Simulation summary

crystal & space group & functional & result \\
\hline
trigonal MnRb₃Ge₂Br₉ & P3̄m1 & r2SCAN+U+rVV10 & electron effective mass for density of states calculations 0.31 m_e; conduction band effective density of states N_c at 300 K 4.4e+18 cm⁻³; separation between the lowest conduction band and the next one of the same spin 0.32 eV; m_h* 1.3 m_e; m*_DOS,h 3.7 m_e; hole effective density of states (Nv) at 300 K 1.8e+20 cm⁻³ \\
Tl2YAcS4 & P2/m & HSE & calculated minimum vertical gap between the valence and conduction bands 2.60 eV; calculated SOC-corrected band gap 2.09 eV; calculated min. direct gap (incl. SOC) 2.49 eV \\
monoclinic intermetallic Ba₃Ag₂In₄ & C2/m & r²SCAN & reflectivity (450 nm) 49 %; reflectivity (550 nm) 52 %; reflectivity (633 nm) 54 %; reflectivity (650 nm) 55 % \\
hexagonal cesium niobium iodide CsNb₆I₁₁ & P6₃22 & r2SCAN+rVV10 & electron occupation of the 5p subshell per cesium atom 6.0; occupied Cs 5p band centre relative to the VBM -9.17 eV; electron occupation of the 4d subshell per niobium atom 4.2; occupied Nb 4d band centre relative to the VBM -1.66 eV; electron occupation of the 5p subshell per iodine atom 5.2; occupied I 5p band centre relative to the VBM -3.24 eV \\
monoclinic silver zinc fluoride AgZn₃F₈ & Cm & r²SCAN & formation energy relative to the convex hull 94 meV atom⁻¹; cohesive energy 3.37 eV atom⁻¹; crystallographic density D_x 4.74 g/cm^3 \\
triclinic intermetallic Ti₂Nb₃Pd & P1̄ & r²SCAN & EFG tensor eigenvalue V_zz for Pd 2.31 ×10²¹ V/m²; Pd-site field-gradient asymmetry parameter 0.71; absolute value of the nuclear quadrupole coupling constant of palladium 36.8 MHz; highest-frequency Pd NQR line 10.2 MHz \\
monoclinic nickel palladium boride NiPdB & P2₁/m & r²SCAN & Ni 3d PDOS at E_F (states/eV/Ni atom) 0.56; Pd 4d PDOS at E_F (states/eV/Pd atom) 0.36; B 2p PDOS at E_F (states/eV/B atom) 0.23 \\
tetragonal Pd₄BaSbAs₂ & P4/mmm & r²SCAN & reflectivity (450 nm) 34 %; reflectivity (550 nm) 47 %; reflectivity (633 nm) 62 %; reflectivity (650 nm) 63 % \\
Pu3CSb & Pm-3m & r²SCAN & saturation magnetisation μ_0M_s 1.63 T; spin polarisation at the Fermi level 92 % \\
orthorhombic lithium calcium nitride Li₂Ca₃N₆ & Pmma & r²SCAN & luminous transmittance T_lum for a 10 nm thin film 69 %; hyperbolic bandwidth 0.68 eV; mean interband ε″ (800–2500 nm) 17 \\
monoclinic LaVO₂(IO₃)₄·H₂O & P2₁ & HSE & calculated electronic band gap 4.40 eV \\
cubic intermetallic Sc₄Pd₇Ga₆ & Im3̄m & r²SCAN & reflectivity (450 nm) 40 %; reflectivity (550 nm) 45 %; reflectivity (633 nm) 56 %; reflectivity (650 nm) 57 % \\
orthorhombic intermetallic Mn₂Ir & Pnma & r²SCAN & N(E_F) 0.65 per eV per atom \\
monoclinic Pt₃GeSi₂ & P2₁/m & r²SCAN & bare intraband plasma frequency ħω_p 4.39 eV; lowest principal unscreened plasma frequency 3.33 eV; first (lowest) plasmon energy 20.08 eV; solar energy absorption of an opaque layer 45 %; luminous transmittance T_lum for a 10 nm thin film 27 %; hyperbolic bandwidth 0.00 eV \\
rhombohedral intermetallic BaPt₆Ga₁₂ & R3̄m & r²SCAN & volume-normalised absorption cross-section of a small spherical particle in water over 400–700 nm 12 μm²/μm³; volume-normalised absorption cross-section of a small spherical particle in water over 700–1350 nm 3.4 μm²/μm³ \\
monoclinic La₅As₂O₁₀Cl & C2/m & r²SCAN & energy separation between the two highest valence bands 0.14 eV \\